DFT-r2SCAN gives YAl₃Ge₃ (R-3) a bulk modulus B of 67 GPa. r2SCAN with independent particles and HSE06's gap gives CsTaSBr₄ (C2) a V_d of 14.0, a polarization-dependent absorption edge shift of 0.78 eV, an independent-particle electronic dielectric constant of 3.94, a maximum theoretical power conversion efficiency (PCE) of a solar absorber layer 500 nm thick of 1.4 % and an absorption coefficient at 589 nm of 0.00 per μm. DFT-r2SCAN gives a L12 TiIr₃(221) slab a WF of 4.71 eV. DFT-r2SCAN gives Sc₃P₂Te (Immm) a mean interband contribution to Im ε between 800 and 2500 nm of 3.9, a spectrally averaged (700–1350 nm) volume-normalised absorption of a small nanosphere in water of 9.2 μm² per μm³ and a spectrally averaged (400–700 nm) volume-normalised absorption of a small nanosphere in water of 10.6 μm² per μm³. r2SCAN+rVV10 predicts that Tm2O2(CN2) (P-3m1) (remark: 4f moments left out) has a net magnetic moment μ of 0.00 μB/atom. a fit to the RPA's screening (on r2SCAN's bands) gives rock salt RbI a screening parameter μ of 1.13 Å⁻¹. DFT-r2SCAN predicts that a ThCo₂Ge₂(116) slab (I4/mmm) has a WF of 3.92 eV. Boltzmann equation in r2SCAN gives CdFeO4 (P2/c) a Wigner coherence term as a fraction of the total lattice thermal conductivity at 300 K (r2SCAN, Boltzmann transport) of 11.00 % and an average frequency-normalised phonon broadening at 300 K at the r2SCAN level of 3.2 %. DFT-HSE06 gives PdSeO₄ (C2/c) a calculated minimum direct band gap of 3.46 eV. DFT-r2SCAN predicts that MgTaN₂ (I4₁/amd) has a √⟨v_F²⟩ of 7.67 10⁵ m/s, a plasma frequency ω_p along a of 6.47 eV, a ħω_p,b of 6.47 eV and a plasma frequency ω_p along c of 2.83 eV. DFT-r2SCAN gives MgZn₂N₂ (P-3m1) a modulus of elasticity in shear of 66 GPa and a Young's modulus E of 172 GPa. G₀W₀@r2SCAN gives CaNb₂Tc₃ (P4/mmm) (start: r²SCAN) a G0W0 electron lifetime at 2 eV of 9.4 fs, an inelastic mean free path of electrons at 2 eV from one-shot GW of 2.3 nm, a hot-hole lifetime at 2 eV (G0W0) of 3.6 fs, an inelastic mean free path (IMFP) of 2 eV holes from G₀W₀ of 0.99 nm and an inelastic mean free path of electrons at 5 eV from one-shot GW of 0.8 nm.